Simulation summary

r2SCAN meta-GGA predicts that tetragonal La<sub>3</sub>AuIn<sub>2</sub>Se<sub>8</sub> (I-42d, #122) has a total magnetic moment per atom of 0.00 Bohr magnetons per atom.

r2SCAN+U gives orthorhombic Sr<sub>2</sub>WO<sub>5</sub> (Pna2<sub>1</sub>, #33) a total magnetic moment per atom of 0.00 Bohr magnetons per atom.